First-principles data

[rev-vdW-DF2] Si(100)-(2×1):H with one H bonded to each Si of every dimer, band of the C-H stretch of CH2 bonded to C and N (the lower in wavenumber of 2 such; 2 modes per cell) at the reacting site after the step Si-H* + Hf(NEtMe)4 → Si-Hf(NEtMe)3* + HNEtMe, simulation cell of 1.2 nm² (remark: the product may have lower forms): mean bond length ⟨r⟩ of the stretching bonds = 1.111 angstrom
[rev-vdW-DF2] a-SiO₂ surface at a coverage of 4.1 OH/nm², band of the C-C stretch of CH bonded to two C (mixed with the bend of CH bonded to two C; the 2nd highest in wavenumber of 4 such; one mode per cell) at the reacting site after the step O-H* + SiPh(OMe)3 → O-SiPh(OMe)2* + MeOH, simulation cell of 1.5 nm² (remark: one small patch, and a learned potential made the glass; the product may have lower forms): mean bond length ⟨r⟩ of the stretching bonds = 1.399 angstrom
[r2SCAN+rVV10] β-Si3N4(0001) with 6.0 NH2 and 6.0 NH per nm², band of the symmetric Si-Cl stretch of Cl bonded to Si (mixed with the skeletal bend at Si bonded to C, two Cl and N; one mode per cell) at the reacting site after the step N-H* + Si(nPr)Cl3 → N-Si(nPr)Cl2* + HCl, 1.5 nm² cell (remark: the product may have lower forms): mean bond length ⟨r⟩ of the stretching bonds = 2.072 angstrom, bond-parallel Cartesian force constant k_∥ between the two bonded atoms = 12.1 eV/Å²